Li2Ti3Pd2AuIn3 [Imm2]
functional: HSEsol, of the electrons alone, at long wavelengths
optical birefringence: 0.074
index of refraction (n): 4.709

Si3P3H [Pnma]
functional: r2SCAN, of the electrons alone, at long wavelengths
optical birefringence: 0.592
index of refraction (n): 2.619

lead(II) titanate [R3m]
functional: r2SCANh, of the electrons alone, at long wavelengths
optical birefringence: 0.158
index of refraction (n): 2.494
experimental value: PbTiO3 (P4mm): refractive index 2.668 (ceramic, at 633 nm)

YWN3 [C2/c]
functional: HSE06, of the electrons alone, at long wavelengths
optical birefringence: 0.156
index of refraction (n): 2.450

BaZn2O3 [Immm]
functional: r2SCAN, of the electrons alone, at long wavelengths
optical birefringence: 0.008
index of refraction (n): 2.090

MgMoO4 [C2/m]
functional: r2SCAN, of the electrons alone, at long wavelengths
optical birefringence: 0.043
index of refraction (n): 1.560

ordered Mg0.125Cd0.875Te [F-43m]
functional: r2SCAN, of the electrons alone, at long wavelengths
optical birefringence: 0.000
index of refraction (n): 2.660

Li5Al3B2Te10 [I-42d]
functional: B3LYP, of the electrons alone, at long wavelengths
optical birefringence: 0.071
index of refraction (n): 2.420